Simulation summary

InAl4P4Sb [R3m], +1.5% uniaxial strain along [11-20] by r2SCAN meta-GGA => mean transverse strain -0.373 %